Calculated properties

Task: estimate the PBEsol+SOC result for TiCu2 (space group Fd-3m) (remark: doubtful: it includes the strain energy of another functional's geometry).
Answer: energy per atom referenced to the P6/mmm structure 95.71 meV atom⁻¹